When tetragonal InGaN2 [P-4m2, No. 115] is calculated with PBEsol (remark: doubtful: it includes the strain energy of another functional's geometry), the ΔH_mix relative to GaN (F-43m) and InN (F-43m) is 46.12 meV per atom.